Calculated properties

At the r2SCAN+rVV10 level, antipolar orthorhombic (Pbca) Hf0.5Zr0.5O2 with Y on 6.25% of the cation sites, Gd on 6.25% of the cation sites and compensating vacancies on 3.12% of the O sites (stress-free, one quasi-random Hf14Zr14Y2Gd2O62 cell) (remark: not checked against measurements) shows a relative energy (polar Pca2_1 phase = 0) of -2.8 meV per formula unit.

At the HSE06 on r2SCAN+rVV10 geometries level, antipolar orthorhombic (Pbca) HfO₂ doped with 9.38 cat.% Mg, charge-compensated by oxygen vacancies on 4.69% of the O sites (stress-free, one quasi-random Hf29Mg3O61 cell) (remark: not checked against measurements) shows a relative energy (polar Pca2_1 phase = 0) of -12.5 meV per formula unit.

At the DFT (PBEsol) level, lanthanum and niobium co-doped ZrO₂, monoclinic P21/c polymorph, 6.25% and 6.25% of cation sites respectively (stress-free, one quasi-random Zr28La2Nb2O64 cell) (remark: not checked against measurements) shows a relative energy (polar Pca2_1 phase = 0) of -33.2 meV per formula unit.

At the DFT (LDA) level, lanthanum and tungsten co-doped HfO₂, monoclinic P21/c polymorph, 6.25% and 3.12% of cation sites respectively (stress-free, one quasi-random Hf29La2WO64 cell) (remark: not checked against measurements) shows a relative energy (polar Pca2_1 phase = 0) of -26.7 meV per formula unit.

According to HSE06 on r2SCAN+rVV10 geometries, antipolar orthorhombic (Pbca) Hf₀.₅Zr₀.₅O₂ doped with 6.25 cat.% C (stress-free, one quasi-random Hf15Zr15C2O64 cell) (remark: not checked against measurements) has a relative energy (polar Pca2_1 phase = 0) of -3.7 meV per formula unit.

According to DFT (r2SCAN), calcium and molybdenum co-doped HfO₂, monoclinic P21/c polymorph, 6.25% and 6.25% of cation sites respectively (stress-free, one quasi-random Hf28Ca2Mo2O64 cell) (remark: not checked against measurements) has a relative energy (polar Pca2_1 phase = 0) of -45.9 meV per formula unit.

According to DFT (LDA), Gd,Ge-codoped t-Hf₀.₅Zr₀.₅O₂ (P42/nmc) with 6.25% Gd and 3.12% Ge on the cation sublattice and 1.56% of O sites vacant for charge compensation (stress-free, one quasi-random Zr15Hf14Gd2GeO63 cell) (remark: the same calculation in r2SCAN+rVV10 missed its lab check) has a relative energy (polar Pca2_1 phase = 0) of -25.9 meV per formula unit.

At the DFT (PBEsol) level, m-ZrO₂ (space group P21/c) with substitutional La at 12.5% and Ge at 6.25% of cation sites plus charge-compensating vacancies at 3.12% of O sites (stress-free, one quasi-random Zr26La4Ge2O62 cell) (remark: not checked against measurements; the polar phase is strongly distorted; a more distorted form of the stress-free polar phase is lower) shows a relative energy (polar Pca2_1 phase = 0) of -9.5 meV per formula unit.

At the DFT (r2SCAN) level, non-polar orthorhombic (Pbcn) HfO2 with Si on 6.25% of the cation sites, with the dopants filling adjacent cation planes in turn, normal to the polar phase's c axis (stress-free, Hf30Si2O64 cell) (remark: not checked against measurements) shows a relative energy (polar Pca2_1 phase = 0) of 5.3 meV per formula unit.

At the r2SCAN+rVV10 level, tetragonal (P42/nmc) HfO₂ doped with Sc on 6.25% of the cation sites, with compensating vacancies on 1.56% and uncompensated vacancies on 1.56% of the O sites (stress-free, one quasi-random Hf30Sc2O62 cell) (remark: this method missed its lab check; the tetragonal cell is distorted, and is tetragonal only on average) shows a relative energy (polar Pca2_1 phase = 0) of 46.4 meV per formula unit.

According to DFT (PBEsol), O-deficient, Sc-doped monoclinic Hf₀.₅Zr₀.₅O₂ (P21/c), 6.25% of cation sites holding Sc and 1.56% of O sites empty for charge neutrality (stress-free, one quasi-random Hf15Zr15Sc2O63 cell) (remark: not checked against measurements) has a relative energy (polar Pca2_1 phase = 0) of -55.3 meV per formula unit.

According to DFT (r2SCAN), antipolar orthorhombic (Pbca) HfO2 with Al on 3.12% of the cation sites, Gd on 3.12% of the cation sites and compensating vacancies on 1.56% of the O sites (stress-free, one quasi-random Hf30AlGdO63 cell) (remark: not checked against measurements) has a relative energy (polar Pca2_1 phase = 0) of -15.1 meV per formula unit.

According to DFT (r2SCAN), the monoclinic P21/c phase of ZrO₂ with 3.12% of the O atoms removed for charge compensation and 12.5% of the cations replaced by Y, layer by layer, in adjacent cation planes normal to the b axis of the ferroelectric phase (stress-free, Zr28Y4O62 cell) (remark: not checked against measurements; the polar phase is strongly distorted) has a relative energy (polar Pca2_1 phase = 0) of -15.0 meV per formula unit.

According to DFT (PBEsol), Pbca-phase HfO₂:Mo (Mo on 12.5% of cation sites) with compensating cation vacancies on 6.25% of cation sites (stress-free, one quasi-random Hf26Mo4O64 cell) (remark: not checked against measurements) has a relative energy (polar Pca2_1 phase = 0) of 7.4 meV per formula unit.

According to DFT (r2SCAN), monoclinic (P21/c) HfO2 with La on 3.12% of the cation sites, Gd on 3.12% of the cation sites and compensating vacancies on 1.56% of the O sites (stress-free, one quasi-random Hf30LaGdO63 cell) (remark: not checked against measurements) has a relative energy (polar Pca2_1 phase = 0) of -40.2 meV per formula unit.

At the r2SCAN+rVV10 level, monoclinic (P21/c) ZrO2 with Y on 12.5% of the cation sites and Mo on 6.25% of the cation sites (stress-free, one quasi-random Zr26Y4Mo2O64 cell) (remark: not checked against measurements) shows a relative energy (polar Pca2_1 phase = 0) of -20.7 meV per formula unit.